{"compound": "antipolar orthorhombic (Pbca) Hf0.5Zr0.5O2 with In on 18.8% of the cation sites and compensating vacancies on 4.69% of the O sites", "system": "stress-free, one quasi-random Hf13Zr13In6O61 cell", "method": "r²SCAN+rVV10", "Bader charge of In (average) [e]": 1.99, "Bader charge of Hf (average) [e]": 2.72, "Bader charge of Zr (average) [e]": 2.69, "Bader charge of O (average) [e]": -1.35}
{"compound": "gaseous TiCpF", "system": "name: (cyclopentadienyl)fluorotitanium", "method": "ωB97M-V//ωB97X-D3(BJ)", "Ti 3d component of the MO emptied upon vertical ionization [%]": 64, "Ti 4s component of the MO emptied upon vertical ionization [%]": 29, "root-mean-square (RMS) radius of the orbital from which the electron is removed in vertical ionization [Å]": 1.4}
{"compound": "one Ca atom on free-standing pristine monolayer 1T-PtS2", "method": "r²SCAN+rVV10", "remark": "this method missed its lab check", "adsorption energy at the most stable site, relative to the isolated atom (positive = bound) [eV]": 3.28, "ΔETS for atom permeation, referenced to the gas-phase atom [eV]": 0.11, "ΔE at the most stable site vs. bulk Ca [eV]": -1.05, "E_f of the penetration transition state (μ_Ca = bulk Ca) [eV]": 2.35}
{"compound": "clean (111) surface of copper", "system": "C atom (bonded to 3 H and N; one of 2 alike) of intact adsorbed HNMe2, 1.14 nm⁻² coverage", "method": "RPBE ΔSCF on r²SCAN+rVV10 geometries", "remark": "not checked against measurements", "core-level C 1s binding-energy shift (relative to C bonded to 3 H and N in gaseous HNMe2, after adding the adsorbate-free surface's work function) [eV]": -0.92}
{"compound": "gaseous TaOI2⁺", "system": "singlet, cation of: diiodooxotantalum", "method": "ωB97X-D3(BJ)", "Ta-O internuclear distance [Å]": 1.675, "Ta–I distance (center to ligand) [Å]": 2.539, "I–Ta–I angle [deg]": 109, "angle subtended at Ta by I and O [deg]": 106}
{"compound": "amorphous In-Ga-Zn oxide (In:Ga:Zn = 5:1:3)", "system": "O atom (bonded to 3 In and 1 Zn; to 3 In without the defect; 3.89 Å from the defect) at an O vacancy (charge +2; the missing O was bonded to 2 In, 1 Ga and 1 Zn; nearest metals In at 2.3 Å, In at 2.3 Å, Zn at 2.5 Å, Ga at 2.9 Å and In at 3.3 Å)", "method": "DFT-r2SCAN", "remark": "such values missed their lab check; a learned potential made the glass; the structure isn't a minimum in HSE06; includes a lasting rearrangement of the glass", "¹⁷O quadrupole coupling C_Q (eQV_zz/h) [MHz]": -2.59, "EFG tensor asymmetry": 0.76}
{"compound": "otherwise hydrogen-covered silicon (001)-(2×1) surface with SB steps in the rebonded configuration", "system": "reaction Si2H6(g) → SiH3* + SiH3* (dissociative adsorption) at two neighbouring rebonded atoms at a step's foot (bare Si and bare Si), surface cell area 4.73 nm²", "method": "transition-state theory on r²SCAN+rVV10", "remark": "this method missed its lab check on barriers", "log10[k(800 °C)/s⁻¹], starting from the adsorbed state": 10.6, "log10[k(1000 °C)/s⁻¹], starting from the adsorbed state": 10.8}
{"compound": "cubic diamond (C)", "system": "iron interstitial defect, net charge +1, 1 unpaired e⁻, 1E20 defects/cc, free-carrier scattering omitted", "method": "PBEsol (partly with r²SCAN force constants) + T-matrix and Boltzmann transport", "remark": "the same calculation in r2SCAN missed its lab check on dopants that give free carriers; leaves out scattering by the defect's spin or reorientation; from a small supercell, whose images affect the defect strongly", "lattice thermal conductivity κL at 200 K [W/mK]": 762, "lattice thermal conductivity κL at 400 K [W/mK]": 345, "lattice thermal conductivity κL at 600 K [W/mK]": 301}
{"compound": "antipolar orthorhombic (Pbca) Hf0.5Zr0.5O2 with La on 6.25% of the cation sites, Ga on 6.25% of the cation sites and compensating vacancies on 3.12% of the O sites", "system": "stress-free, one quasi-random Hf14Zr14La2Ga2O62 cell", "method": "r²SCAN+rVV10", "Bader charge of La (average) [e]": 2.15, "Bader charge of Hf (average) [e]": 2.72, "Bader charge of Zr (average) [e]": 2.68, "Bader charge of Ga (average) [e]": 2.01, "Bader charge of O (average) [e]": -1.35}
{"compound": "amorphous SiO2", "system": "reaction Si-O + H2O → Si-OH + H-O of one molecule with one Si-O bond, at one 1.61 Å bond picked for a low transition state, with the attacked Si bonded to 4 O, and the leaving O to 2 Si at an angle of 132° to the bond", "method": "rev-vdW-DF2 on r²SCAN+rVV10 geometries", "remark": "barely checked against measurements; a learned potential made the glass; probably about 0.2 eV too low, to judge by coupled cluster on molecules; a higher saddle may lie on the way", "TS energy (relative to the isolated molecule and bare glass) [eV]": 0.39, "transition-state energy above the molecule's lowest state beside the bond [eV]": 0.72}
{"compound": "amorphous ternary oxide containing indium and zinc in a mole ratio of 1 to 2", "system": "O vacancy holding one H (charge 0; as H on metal; the missing O was bonded to 1 In and 3 Zn; nearest metals In at 1.9 Å, Zn at 1.9 Å, In at 2.4 Å, In at 2.6 Å and Zn at 3.2 Å)", "method": "HSE06 on r²SCAN geometries", "remark": "not checked against measurements; a learned potential made the glass; it may ionize in a larger cell; this form is never the stable one in HSE06", "rms EPR linewidth ΔB_rms (whole pattern, In, Ga and H hyperfine structure) [mT]": 205.3, "root-mean-square width of the entire electron spin resonance spectrum arising from indium, gallium and hydrogen hyperfine interactions (neglecting the nucleus that broadens it most) [mT]": 7.2, "spin PR (fraction of the ~160-atom supercell)": 0.061}
{"compound": "Ru(0001), with a quarter layer of O in hcp hollows (2×2)", "system": "Ge atom (in Cl2Ge; bonded to 2 Cl, and to O and Ru of the surface) of reacted GeCl4 (split into Cl2Ge (on O and Ru) and 2 × Cl (on Ru)), coverage 0.99 per nm²", "method": "r²SCAN+rVV10", "remark": "other products may be lower", "shortest Ge-Cl bond distance [Å]": 2.14, "max. Ge-Cl bond distance [Å]": 2.42, "Ge(adsorbate)-O(surface) bond distance [Å]": 1.84, "Ge(adsorbate)-Ru(surface) bond distance [Å]": 2.39, "vertical offset Δz from the highest non-H atom of the pre-adsorption surface [Å]": 1.0}
{"compound": "•Si≡C_3 centre near the polar-face 4H-SiC/SiO2 interface", "system": "0.8 Å into the 4H-SiC from interface 1, the Si face, (0001), of 4H-SiC against SiO2, total charge 0, reaction: Si• + HCl → Si-Cl + H", "method": "HISS + transition-state theory with a kT/h prefactor", "remark": "one path at one site in one model; the released atom ends up bonded, not free; an end point may not be fully relaxed; not checked against measurements", "log10 kr (s⁻¹, ZPE-corrected, T = 125 °C)": -19.8, "log10 kr (s⁻¹, ZPE-corrected, T = 400 °C)": -6.2}
{"compound": "bare wurtzite ZnO(10-10)", "system": "ordered monolayer of the thiol C18H38S (R-SH → RS* + H*, R = octadecyl, H* on a surface anion), surface density 4.47 molecules per nm², 3 in each cell", "method": "rev-vdW-DF2", "n(gauche) for the tail bonds [per cell]": 0, "mean number of adsorbate–substrate bonds [per molecule]": 1.33, "bond length ⟨r(S_mol–Zn_surf)⟩ [Å]": 2.33}
{"compound": "initially bare AlN(10-10), after adsorbing 4.3 HCl per nm²", "system": "0.93 nm² cell", "method": "r²SCAN+rVV10", "remark": "from a provisional projection", "⟨ICOHP⟩ of Cl–Al bonds, added Cl bound to 1 Al [eV]": -7.17, "mean Cl-Al bond order (ICOBI) for added Cl bonded to 1 Al": 0.82}
{"compound": "surface reaction cyclo[CH(SiCl2)CHCHCHCH]* → (C5H5)* + SiCl2* over the Si-terminated (111) plane of NiSi2", "method": "harmonic transition-state theory on r²SCAN+rVV10//rev-vdW-DF2", "remark": "the same calculation in rev-vdW-DF2 missed its lab check on barriers; a much lower path may exist", "log10 of the forward rate constant in s⁻¹ at 200 °C": -3.9, "log10 of the forward rate constant in s⁻¹ at 300 °C": -0.7, "log10 of the forward rate constant in s⁻¹ at 400 °C": 1.5, "common logarithm of the rate constant of the back reaction in s⁻¹ per site, at 300 °C and unit coverages": 4.8}
{"compound": "bixbyite In2O3", "system": "oxygen vacancy defect, charge +1, spin 1/2, about C1 symmetry, nucleus: In with 5 O at 2.08 to 2.19 Å, with the most spin", "method": "DD-PBE0 on HSE06 geometries", "remark": "probably depends on the cell's size; the isotropic part lacks core polarization", "A_iso(¹¹⁵In) [MHz]": 806, "axial hyperfine parameter b for indium-115 (with A∥ = a + 2b) [MHz]": 16.9}
{"compound": "Al3Sc", "space_group": "Pm-3m", "system": "free-standing 0.71 nm thick (111) film, 3 atomic layers, with 3.5 F atoms/nm² adsorbed in an ordered layer on the top face", "method": "RPBE on rescaled r²SCAN geometries", "remark": "not checked against measurements", "adsorption energy per F atom relative to ½ F2 (negative = bound, no ZPE) [eV]": -4.25}
{"compound": "amorphous Si3N4 with 4.3 NH2 and 4.3 NH per 100 Å² of surface", "system": "tricarbonyl(cycloheptatriene)molybdenum adsorbed on a full inhibitor layer of acetylacetone (enol) (bound by Hacac + NH2* → C5H7O2* + NH3; 3.4 per nm²), less one molecule per cell,, 1.16 nm² surface unit cell", "method": "rev-vdW-DF2//r²SCAN+rVV10", "remark": "not checked against measurements; one patch of a glass that a learned potential made; the slab has a lower form", "molecular adsorption energy (negative if bound) [eV]": -0.69}
{"compound": "fluorinated α-Al2O3(1-102), with 8.2 terminal F and 8.2 bridging F per nm²", "system": "etch step *AlF3 + HF(g) → *AlF3-F + H (on 1 O) (HF splitting its H-F bond), 1.22 nm² supercell", "method": "HSE06-D3(BJ)//r²SCAN+rVV10", "remark": "not checked against measurements; a higher saddle may lie on the way; a lower path may exist; a surface atom is also pulled from its site; the saddle covers only a later part of the step; the surface is metastable, as it has a lower form", "energy barrier from the adsorbed reactants to the transition state [eV]": 2.73, "relative TS energy (separated reactants = 0) [eV]": 1.37}
{"compound": "bare tungsten(110)", "system": "reaction MoF6 → MoF5* + F* at a full inhibitor layer of acetic acid (bound by AcOH → C2H3O2* + ½ H2; 7.4 per nm²), 1.48 nm² slab cell, gas phase at 10 Pa", "method": "transition-state theory on optB88-vdW//r²SCAN+rVV10", "remark": "not checked against measurements; a higher saddle may lie on the way; each molecule is taken to wait as the bound ion; the adsorbed precursor is ionized, so this holds only at about one per cell; the inhibitors move aside, over an unknown barrier; with estimated vibrations", "log10 of the net rate per site in s⁻¹ at 250 °C, ignoring competing reactions": -25.5, "log10 of the net rate per site in s⁻¹ at 400 °C, ignoring competing reactions": -17.4, "log10 of the net rate per site in s⁻¹ at 550 °C, ignoring competing reactions": -13.9}
{"compound": "clean NiAl(110)", "system": "surface Ni atom (bonded to 6 Al and 4 Ni, and to Mg of the adsorbate; 0.1 Å below the adsorbate-free surface's top heavy atom; one of 2 alike) beside intact adsorbed MgCp2, 1.08 nm⁻² coverage", "method": "r²SCAN on r²SCAN+rVV10 geometries", "remark": "partly dissociated, with a bond stretched by over 18%", "ground-state QTAIM charge of Ni [e]": -1.88, "Bader charge on core-ionised Ni, counting the hole's positive charge [e]": -1.01, "CLS_max − CLS_min for Ni 2p3/2 over like atoms (initial state) [eV]": 0.10}
{"compound": "a-InGaZnO4", "system": "O atom (bonded to 2 In and 1 Ga; 2.95 Å from the defect) at an O vacancy holding two H (charge +2; as one H on metal and a hydroxyl; the missing O was bonded to 3 In and 1 Zn; nearest metals Zn at 1.7 Å, In at 2.2 Å, In at 2.3 Å, In at 2.5 Å and Zn at 3.0 Å)", "method": "DFT-r2SCAN", "remark": "not checked against measurements; a learned potential made the glass; without the cell's charged background, about 0.2 eV higher per unit of positive charge; with the core hole its sign may differ", "initial-state oxygen 1s core-electron binding energy minus its mean value in the film without defects [eV]": 0.08, "initial-state contribution to the O 1s binding energy shift, referenced to the same atom with no defect present [eV]": 0.18}
{"compound": "In–As bond cleavage in In(OH)2(H2O)-AsH2 (a cluster model of InAs) by HF in aqueous solution", "system": "with 3 extra explicit water molecules and 1 M etchant, route where the new group first attaches to the metal", "method": "DLPNO-CCSD(T)/CBS//B3LYP-D4 plus ωB97M-V/SMD solvation", "remark": "this method missed its lab check; the metal has fewer neighbors than in many solids, so may react far more easily than its film; the metal may hold too few waters; ωB97M-V's barriers on metals are below measured ones", "effective activation Gibbs energy at 25 °C (maximum rise above the lowest preceding minimum, reactants and off-path minima included) [kJ/mol]": 106.0, "log10 of the per-bond transition state theory rate in s⁻¹ at 25 °C in 1 M etchant": -5.8}
{"compound": "otherwise hydrogen-covered germanium (001)-(2×1) surface", "system": "reaction SiH2Cl2(g) → SiH2Cl* + Cl* (dissociative adsorption) at the two atoms of one dimer (bare Ge and bare Ge), surface cell area 2.56 nm²", "method": "transition-state theory on r²SCAN+rVV10", "remark": "this method missed its lab check on barriers", "log10 of the reaction rate per free site in s⁻¹ from the gas at 1 Torr and 300 °C": 1.5, "log10 of the reaction rate per free site in s⁻¹ from the gas at 1 Torr and 400 °C": 1.5, "log10 of the reaction rate per free site in s⁻¹ from the gas at 1 Torr and 500 °C": 1.5, "log10[k(300 °C)/s⁻¹], starting from the adsorbed state": 9.0, "log10[k(400 °C)/s⁻¹], starting from the adsorbed state": 9.4, "log10[k(500 °C)/s⁻¹], starting from the adsorbed state": 9.7}
{"compound": "clean TiN(100)", "system": "reaction MoO2Br2 → MoO2Br* + Br*, 1.16 nm² surface unit cell", "method": "RPBE//r²SCAN+rVV10", "remark": "r2SCAN+rVV10 missed its lab check on barriers", "Ea from the adsorbed state [eV]": 0.58, "ETS − E(separated reactants) [eV]": -1.82}
{"compound": "addition MoO2F2(g) + N2H4(g) → MoO(NH2NH)(OH)F2(g)", "method": "ωB97X-D3(BJ)", "H–N distance in the product (broken bond) [Å]": 3.32, "Mayer bond order between the formerly bonded H and N atoms in the product": 0.00, "product Mo-N bond length (bond formed by the reaction) [Å]": 1.97, "Mayer's bond order for the new molybdenum-nitrogen bond in the reaction product": 1.54, "product H-O bond length (bond formed by the reaction) [Å]": 0.97, "Mayer's bond order for the new hydrogen-oxygen bond in the reaction product": 0.94}
{"compound": "wurtzite AlN alloyed with Gd at 33.3% of the cation sites", "system": "(0001) film, equibiaxial strain -1%, one SQS realization (Al32Gd16N48), lowest unconstrained path found for polarization switching in 48 f.u.", "method": "DFT-r2SCAN", "remark": "not checked against measurements", "energy barrier to polarisation reversal, ΔEb [meV per formula unit]": 20.7}
{"compound": "the aqueous conversion of [Zn(H2NSO3)(H2O)5]⁺ (octahedral, singlet, ligand bound by 1 amide N) to [Zn(H2NSO3)(H2O)4]⁺ (trigonal bipyramidal, singlet, ligand bound by 1 amide N)", "system": "balanced by liquid water; ligand, in any protonation state: sulfamate", "method": "ωB97M-V/SMD//B3LYP-D4 with no outer waters", "remark": "not checked against measurements", "standard free energy change ΔG° at 25 °C [kJ/mol]": 13.9}
{"compound": "Fe", "space_group": "Im-3m", "system": "cleavage along a (110) plane doped with Ni at Fe sites, Γ_Ni = 4.55 nm⁻² (1 per 4 primitive 2D cells), cell charge q = 0, cleaved between atomic planes spaced by 1.97 Å", "method": "DFT-PBEsol", "remark": "not checked against measurements", "relaxed W_sep (total for the two surfaces) [J m⁻²]": 5.46}
{"compound": "AuPb3", "space_group": "I-42m", "system": "crystal structure from r2SCAN", "method": "LAK", "a-axis ρ₀λ figure of merit in the constant-mean-free-path approximation [×10⁻¹⁶ Ω m²]": 25.9, "ρ₀λ product along c (constant mean free path approximation) [×10⁻¹⁶ Ω m²]": 15.1, "resistivity × mean free path (constant MFP, based on direction-averaged conductivity) [×10⁻¹⁶ Ω m²]": 20.9}
{"compound": "alpha-Ga2O3", "space_group": "R-3c", "system": "gallium-site indium, with 1 × 10²⁰ cm⁻³ of charge-neutral defects", "method": "HSE06 (partly with r²SCAN force constants) + T-matrix and Boltzmann transport", "remark": "the same calculation in r2SCAN missed its lab check", "mode-averaged phonon scattering rate at 1.5 THz due solely to defect-induced mass disorder [ns⁻¹]": 0.12, "mode-averaged phonon scattering rate at 2 THz due solely to defect-induced mass disorder [ns⁻¹]": 0.50, "mode-averaged phonon scattering rate at 3 THz due solely to defect-induced mass disorder [ns⁻¹]": 6.2, "mode-averaged phonon scattering rate at 4 THz due solely to defect-induced mass disorder [ns⁻¹]": 27, "mode-averaged phonon scattering rate at 6 THz due solely to defect-induced mass disorder [ns⁻¹]": 20, "mode-averaged phonon scattering rate at 8 THz due solely to defect-induced mass disorder [ns⁻¹]": 20}